DFT results

According to r2SCAN+U+rVV10, CrFr2I4 (I4/mmm) has a Js of 0.15 T and an electron spin polarisation at εF of 100 %. According to r2SCAN+rVV10, InK4Np3S8 (R-3m) has a Js of 0.33 T and an electron spin polarisation at εF of 81 %.